Formula  Symmetry  System  Method  Remark  E_surf [J m-2]
VW3Cr4  P4/mmm  (110) surface, 6.3 Å film  r²SCAN  -  3.57
Ga3AlPAs3  P3m1  (11-20) surface, 9.9 Å film  LDA  doubtful: it includes the strain energy of another functional's geometry  0.76